First-principles data

α-cristobalite SiO2(101) with 4.9 single silanols per nm², reaction O-Ni(C5H5)* + H2 → O-NiH* + CpH (co-reactant's ligand exchange; following O-H* + NiCp2 → O-Ni(C5H5)* + CpH; the grafted Ni is bonded to one O of the surface), 1.63 nm² cell by RPBE//r²SCAN+rVV10 (remark: r2SCAN+rVV10 missed its lab check on barriers; a spin crossing wasn't calculated) => activation barrier (from the adsorbed state) 0.92 eV, transition-state energy (relative to the separated reactants) 0.97 eV, reverse barrier (from the adsorbed products) 0.92 eV, overall barrier (largest rise from any state to a later one, desorption included) 1.54 eV